Simulation summary

- Fd-3m SrPd2 (100) on I-42m Cu2ZnGeS4 (001): r²SCAN+rVV10 minimum interfacial distance 2.51 angstrom, interfacial dipole -1.66 eV
- Pnnm RuSb2(110) on Cmc21 Si2N2O(010): r²SCAN+rVV10 with HSE06 band edges E_v(RuSb2) - E_v(Si2N2O) 1.88 eV, E_c(RuSb2) - E_c(Si2N2O) -4.25 eV
- P4mm BaTiO3 (210) on Fm-3m Li2Te (111): r²SCAN+rVV10 work of separation W_sep 0.898 J/m^2, minimum interfacial distance 1.78 angstrom
- P-3m1 SrZn2P2 (10-11)/Pm-3m SrTiO3 (100) heterojunction: r²SCAN+rVV10 with HSE06 band edges E_v(SrZn2P2) - E_v(SrTiO3) 3.03 eV, E_c(SrZn2P2) - E_c(SrTiO3) 1.14 eV
- I41/amd Sn (101) on P63/mmc Zr (10-11), fit 3: r²SCAN+rVV10 work of separation W_sep 3.10 J/m^2, minimum interfacial distance 2.98 angstrom, contact potential difference Φ(Sn) − Φ(Zr) 0.275 eV
- Fd-3m MgIn2S4 (100) on I41/a CaMoO4 (001): r²SCAN+rVV10 work of separation W_sep 0.621 J/m^2, minimum interfacial distance 2.29 angstrom, interfacial dipole 0.443 eV
- R-3m LaCuO2 (01-12)/F-43m GaAs (100) heterojunction: r²SCAN+rVV10 with HSE06 band edges E_v(LaCuO2) - E_v(GaAs) -1.69 eV, E_c(LaCuO2) - E_c(GaAs) 0.822 eV
- Pnma SrCaGe (100) on R-3m NaHoS2 (0001): r²SCAN+rVV10 work of separation W_sep 1.09 J/m^2, minimum interfacial distance 2.74 angstrom, interfacial dipole 1.40 eV
- I4/mmm Ca2ZnN2 (001) on P42/mnm SnO2 (100): r²SCAN+rVV10 work of separation W_sep 1.06 J/m^2, minimum interfacial distance 2.33 angstrom, interfacial dipole -3.52 eV
- Pm-3m TmMg(110) on Pmc21 AlInN2(100) [wurtzite (11-20)]: r²SCAN+rVV10 minimum interfacial distance 2.11 angstrom, interfacial dipole 0.391 eV
- I4/mmm Pa (101) on Fm-3m Au (111): r²SCAN+rVV10 work of separation W_sep 3.34 J/m^2, minimum interfacial distance 2.94 angstrom, contact potential difference Φ(Pa) − Φ(Au) -1.69 eV
- BaB2S4 (Cc): derived from HSE06 and from an estimate of the branch point (r²SCAN+rVV10) shifted branch-point energy relative to the conduction band minimum -1.817 eV
- P63mc CdSe (11-20) on P21 HfZrO4 (001) [ferroelectric hafnia (100)]: r²SCAN+rVV10 work of separation W_sep 0.642 J/m^2, minimum interfacial distance 2.28 angstrom, interfacial dipole -0.412 eV
- pyrochlore scandium pyrosilicate: r²SCAN B_0 267 GPa
- Pm-3m YPd3 (100) on Pa-3 RuSe2 (100): r²SCAN+rVV10 (remark: this method failed a lab check: work of separation) work of separation W_sep 2.24 J/m^2
- interface of Ga0.6875In0.3125As with Ga0.5625In0.4375As grown on In0.375Ga0.625As(001): HSE06 with spin–orbit coupling E_c(Ga0.5625In0.4375As) - E_c(Ga0.6875In0.3125As) -0.0188 eV, E_v(Ga0.6875In0.3125As) - E_v(Ga0.5625In0.4375As) 0.00554 eV, calculated E_g(Ga0.6875In0.3125As) 0.736 eV, calculated E_g(Ga0.5625In0.4375As) 0.723 eV
- Pmmn TaNi3(010) on Cmcm ZrTe5(010): r²SCAN+rVV10 work of separation W_sep 2.32 J/m^2, minimum interfacial distance 2.50 angstrom, contact potential difference Φ(TaNi3) − Φ(ZrTe5) -0.0190 eV
- Ga5Zr3 (Cmcm): r²SCAN shear modulus 60 GPa, Young's modulus 155 GPa
- Fm-3m NaCl (100)/Ibam SiS2 (010) heterojunction: r²SCAN+rVV10 with HSE06 band edges E_v(NaCl) - E_v(SiS2) -0.562 eV, E_c(NaCl) - E_c(SiS2) 2.25 eV
- Pnma SrZnO2 (001)/I-42d CuInSe2 (101) heterojunction: r²SCAN+rVV10 with HSE06 band edges E_v(SrZnO2) - E_v(CuInSe2) -1.75 eV, E_c(SrZnO2) - E_c(CuInSe2) 1.36 eV
- R-3c GaF3(01-12) on Pbca HfO2(001), fit 2: r²SCAN+rVV10 work of separation W_sep 1.87 J/m^2, minimum interfacial distance 1.90 angstrom, interfacial dipole 1.64 eV
- P-43m Cu3VSe4 (110)/P63mc AlN (11-20) heterojunction: r²SCAN+rVV10 with HSE06 band edges E_v(Cu3VSe4) - E_v(AlN) 1.40 eV, E_c(Cu3VSe4) - E_c(AlN) -2.55 eV
- interface of Ga0.875Al0.125N with AlN grown on GaN(0001): HSE06 with spin–orbit coupling E_c(AlN) - E_c(Ga0.875Al0.125N) 1.21 eV, calculated E_g(Ga0.875Al0.125N) 3.47 eV, calculated E_g(AlN) 5.08 eV
- P4/nmm BiOF (001)/I-42m Cu2ZnGeS4 (001) heterojunction: r²SCAN+rVV10 with HSE06 band edges E_v(BiOF) - E_v(Cu2ZnGeS4) -2.60 eV, E_c(BiOF) - E_c(Cu2ZnGeS4) -0.0553 eV
- Pnma Ir2Si(001) on I4/mmm Pt2Si(101): r²SCAN+rVV10 work of separation W_sep 2.92 J/m^2, minimum interfacial distance 2.35 angstrom, contact potential difference Φ(Ir2Si) − Φ(Pt2Si) 0.0383 eV
- bilayer with PtS2 on top of MoS2: r²SCAN+rVV10 with HSE06 band edges E_c(PtS2) - E_c(MoS2) -0.0994 eV
- film of Nb (110) on Ta-terminated ε-Fe2N-type Ta2N (10−11): r²SCAN+rVV10 work of separation W_sep 4.55 J/m^2, W_ad (capped at 2γ_metal) 4.55 J/m^2, Young–Dupré contact angle 33.1 deg, interface spacing 1.56 angstrom
- Li2Sr3Sn2 (Immm): r²SCAN theoretical density 3.49 g/cc, energy relative to competing phases 222 meV atom⁻¹, cohesive energy per atom 2.57 eV per atom, total density of states (TDOS) at E_F 0.77 per eV per atom
- Mg3Cs2H8 (C2/m): r²SCAN B_0 25 GPa
- bilayer with WSTe on top of HfSeS: r²SCAN+rVV10 with HSE06 band edges (remark: unreliable, as it has next to no gap) E_c(WSTe) - E_c(HfSeS) 1.51 eV
- Im-3m Nb (110) contact on R-3m CuInO2 (01-12): r²SCAN+rVV10 with HSE06 band edges (remark: this method failed a lab check: a barrier's change between two metals on one substrate) n-type Schottky barrier 0.106 eV, p-type Schottky barrier 1.58 eV
- Pna21 ZnSiN2(100) on Pn-3m Cu2O(111): r²SCAN+rVV10 work of separation W_sep 2.33 J/m^2, minimum interfacial distance 1.69 angstrom, interfacial dipole 0.298 eV